DFT results

We ran r2SCAN on HSE06 geometries on P on Si's site in HfSiO4 in I41/amd (charge -2, spin 1/2, about C1 symmetry, nucleus: O with 2 Hf at 1.93 to 2.01 Å, 2.62 Å from the atom with the most spin) (remark: this charge is never the stable one; in a test radical the isotropic part was over 25% off the all-electron value) and found that its ¹⁷O Fermi contact term is -33.2 MHz and its ¹⁷O dipolar hyperfine coupling T (A∥ = a_iso + 2T) is -3.07 MHz.